Simulation summary

DFT (LDA) gives a cobalt dopant on a nickel site (next to 12 Ni) in cubic Ni7Sn [Fm-3m] (1 of 28 replaced) (remark: doubtful: it includes the strain energy of another functional's geometry) a substitution energy of 0.0 eV.
DFT-r2SCAN gives a vanadium dopant on a zinc site (4-fold site) in hexagonal Zn2Mo3O8 [P63mc] (1 of 4 replaced) (remark: doubtful: a label or description may not fit the structure that was computed) a substitution energy of -1.2 eV.
DFT-PBEsol predicts that an iridium dopant on an iron site in tetrataenite (NiFe) (1 of 16 replaced) has a substitution energy of 0.1 eV.
PET-OMat-S (machine-learned potential) gives a nickel dopant on a manganese site in tetragonal MnFe3Co3Pt [P4mm] (1 of 4 replaced) (remark: not the ground state) a substitution energy of -0.1 eV.